Q: What does DFT (r2SCAN) give for CaGa2SiPN3 (space group Cm) (remark: doubtful: the cell and its end members may not have kept one structure)?
A: The enthalpy of mixing ΔH_mix from the I-42m end members CaGa2SiN4 and CaGa2SiP4 is 106.4 meV per atom.

Q: What does DFT (PBEsol) give for CaGa2SiP3N (space group Cm) (remark: doubtful: the cell and its end members may not have kept one structure)?
A: The enthalpy of mixing ΔH_mix from the I-42m end members CaGa2SiN4 and CaGa2SiP4 is 14.91 meV per atom.